compound & space group & case & method & remark & result \\
\hline
Cu & Fm$\bar{3}$m, no. 225 & iodine interstitial, most stable site, I takes a site of Cu and pushes that atom out, I next to 13 Cu, host Cu displaced off the lattice sites, I taken from HI with release of H2 & RPBE on rescaled r²SCAN geometries & not checked against measurements; the small cell strains the interstitial, raising its energy & solution energy without ZPE correction 5.70 eV; E$_{sol}$ incl. r2SCAN ZPE 5.72 eV \\
reaction Rh(acac)(CO)2* → Rh(CO)2* + acac* on Si-terminated MnP-type RhSi(011) (axes b < a < c) & - & acac: acetylacetonate & optB88-vdW//rev-vdW-DF2 & the same calculation in rev-vdW-DF2 missed its lab check & E$_a$ from the adsorbed reactant 0.05 eV; TS energy vs. gas-phase reactant -2.87 eV \\
melt-quenched amorphous InGaZnO$_4$ (quench rate 270 K/ps) & - & In atom (bonded to 6 O at 2.10 to 2.21 Å), quenched, defect-free, sample ID 4 & r²SCAN with semicore states & such values missed their lab check, which had only other elements; a learned potential made the glass & ¹¹⁵In NQCC (C_Q) -167 MHz \\
interstitial H$_2$ molecule in a-InZnO with In:Zn = 1:5 & - & averaged over sites neighbouring voids & DFT-HSE06 & a learned potential made the glass; not checked against measurements & smallest single-jump activation barrier for converting H$_2$ into one metal-coordinated H and one OH (q = 0) 0.46 eV; lowest single-hop diffusion barrier for H$_2$ (q = 0) 0.68 eV \\
zinc-blende BP & - & molybdenum interstitial & DFT-HSE06 & a lower state may be missing; this method missed its lab check on levels & emission linewidth at 300 K for electron capture by the +1 charge state 0.23 eV \\
amorphous SiO$_2$ network & - & one Xe atom, at one supercell's bottleneck, ringed by 7 Si and 7 O atoms and centred 2.07 Å from the nearest atom of the empty host, with a closest Xe–O contact of 2.79 Å & r²SCAN+rVV10 & a learned potential made the glass & hopping distance for the barrier crossing 4.6 angstrom; greatest start-to-end displacement of an atom of the glass matrix in the activated hop 0.8 angstrom; barrier height of that single hop above the higher of its two minima, at coarser numerical settings 1.91 eV; saddle-point energy of that single hop relative to its lower-energy endpoint (lower-precision settings) 2.25 eV \\
gas-phase ion-pair formation e⁻ + AsH(tBu) → AsH⁻ + tBu⁺ + e⁻ & - & - & ωB97M-V//ωB97X-D3(BJ) & not checked against measurements & thermodynamic threshold (T = 0 K) 7.79 eV \\
gaseous Mo(CNMe) & - & name: (methyl isocyanide)molybdenum & ωB97M-V//ωB97X-D3(BJ) & not checked against measurements; spin-contaminated & vertical detachment energy (VDE) of the anion 0.86 eV \\